rev-vdW-DF2 predicts that V (vanadium) (Im-3m) has a cohesive energy of 5.56 eV per atom. Experiment gives it a cohesive energy of 122 kcal/mol (0 K).
r2SCAN predicts that sodium at the aluminum position in AlAs (aluminum arsenide) has a number of unpaired electrons in the +1 charge state of 1, a number of unpaired electrons in the 0 charge state of 0.0, a number of unpaired electrons in the -1 charge state of 1, a number of unpaired electrons in the -2 charge state of 0.0 and a local magnetic moment on the Na atom in charge state +1, within its PAW sphere of 0.00 μB.
HSE06-D3//r2SCAN+rVV10 predicts that AlCl3 adsorbed on bare amorphous Al2O3 (coverage 0.90 per nm², intact) (remark: not checked against measurements; partly dissociated, with a bond stretched by over 18%; one small patch, and a learned potential made the glass; counts from the monomer, though the vapour can be largely dimers; a bond of the surface opens) has an adsorption energy (negative if bound) of -3.62 eV.
LAK + defect scattering theory gives the nitrogen interstitial in CaSi2 (calcium disilicide) (R-3m) (remark: not checked against measurements) a Δρ_0,avg/c in the dilute limit of 42.8 μΩ cm per at.%.
HSE06 at r2SCAN's lattice predicts that carbon at the nitrogen position next to the oxygen interstitial in beta-silicon nitride (charge +2, C1 symmetry, local vibrational mode: the 2nd highest of 2, in a phonon gap) (remark: its lab check passed, but had no case like this; may lie within the host's longitudinal optical band) has a wave number within the harmonic approximation of 778 cm^-1.
r2SCAN on r2SCAN+rVV10 geometries predicts that reacted AlMe2Cl (split into CH3Al (on Co), CH3 (on Co) and Cl (on Co)) on pristine Co(0001) (coverage 1.19 per nm²) (remark: other products may be lower) has a work function Φ of the adsorbate/substrate system of 4.33 eV.
scalar-relativistic r2SCAN gives an isolated pair of neutral P and Ta atoms (lowest electronic state found, spin-unrestricted) a N_α − N_β at R = 0.25 Å of 0.00, a N_α − N_β at R = 0.3 Å of 0.00, a N_α − N_β at R = 0.35 Å of 0.00, a N_α − N_β at R = 0.4 Å of 0.00, a N_α − N_β at R = 0.45 Å of 2 and a N_α − N_β at R = 0.5 Å of 0.00.
r2SCAN+rVV10 predicts that polar orthorhombic ZrO2 (space group 29) with cation-site Tm at 12.5% and compensating O vacancies on 3.12% of the O sublattice (stress-free, one quasi-random Zr28Tm4O62 cell) (remark: not checked against measurements) has an isotropic aggregate bulk modulus, (K_V + K_R)/2 of 209 GPa and a Hill-averaged shear modulus of 87 GPa.
r2SCAN ΔSCF predicts that an In atom (neighbours O at 2.08, 2.13, 2.16 and 2.20 Å; H at 1.85 Å; nearest metal Zn at 2.81 Å; 1.85 Å from the defect) at interstitial H (charge -1; as H on metal; nearest metals In at 1.9 Å, Zn at 1.9 Å, Zn at 3.0 Å, In at 3.1 Å and In at 3.3 Å) in amorphous mixed oxide of indium, gallium and zinc in the atomic proportions 5:1:6 (remark: not checked against measurements; a learned potential made the glass; usually not the lowest form at this charge; without the cell's charged background, about 0.2 eV higher per unit of positive charge) has an In 3d core-level shift (CLS) from the mean In binding energy in the pristine film of -0.19 eV.
r2SCAN+rVV10//rev-vdW-DF2 gives the elementary step CH2C(O)CH2O* + * → CH2C(CH2)O* + O* on Cu(111) (remark: the same calculation in rev-vdW-DF2 missed its lab check) an activation energy from the adsorbed reactant of 1.13 eV.
r2SCAN+rVV10 predicts that initially bare monoclinic ZrO2(-111), after adsorbing 5.3 HCl per nm² (1.33 nm² cell) (remark: a rebuilt layer, which a real surface needn't reach; from a provisional projection) has a mean ICOHP in the starting surface of the zirconium–oxygen back bonds that remain intact, surface Zr subsequently bonded to 1 added Cl of -4.10 eV and a mean ICOHP per intact Zr–O back bond in the modified surface, surface Zr carrying 1 added Cl of -4.14 eV.
rev-vdW-DF2 predicts that surface-bound NbCl3 on silicon-terminated NbSi2(10-12) (remark: this method missed its lab check on binding energies; the surface itself rearranges) has a ΔG of adsorption at 200 °C and a pressure of 10 Pa, harmonic adsorbate model of -2.83 eV, a ΔG of adsorption at 300 °C and a pressure of 10 Pa, harmonic adsorbate model of -2.53 eV and a ΔG of adsorption at 400 °C and a pressure of 10 Pa, harmonic adsorbate model of -2.23 eV.